- C8 Si5 W3 [Cm], neutral Si-on-C antisite (SiC) (site 4 of 8), supercell size: 32 atoms: HSE06 DOS near EF (about ±0.4 eV) 0.132 states/eV per atom
- Co3 Cu3 Ni2 [R3m]: PBEsol length of lattice vector a 2.463 Å, cell length c 48.89 Å
- Ir7Cu [Fm-3m], Li substituting for Cu, 1 in 4: HSE06 DOS near EF (about ±0.4 eV) 0.758 states/eV per atom
- Al1 In1 N4 Sc2 [Pm]: PBEsol VRH shear modulus G 49.70 GPa, polycrystalline Young's modulus (Hill) 134.4 GPa, highest Gamma-point phonon wavenumber of the calculated cell 655.1 cm⁻¹, ΔE_mix vs. Pmc21 ScInN2 and Pmc21 ScAlN2 37.29 meV/atom, Poisson's ratio (Voigt–Reuss–Hill average) 0.352, isotropic aggregate VP 6.995 km s⁻¹